Computed values

compound & space group & system & theory & median free path (heat carriers) [nm] & median speed (heat carriers) [km/s] & median lifetime (heat carriers) [ps] \\
\hline
copper germanate (CuGeO$_3$) & C2/m & T = 300 K & r2SCAN+rVV10 & 33 & 2.8 & 11 \\
ZrPN3 & C2/c, no. 15 & T = 600 K & r²SCAN & 17 & 4.3 & 3.8 \\
BaZr$_3$O$_4$F$_6$ & Fm$\bar{3}$m & T = 300 K & r²SCAN & 27 & 3.0 & 9.3 \\
TiGeO$_4$ & Cmmm & T = 600 K & r²SCAN & 8.1 & 4.6 & 1.6 \\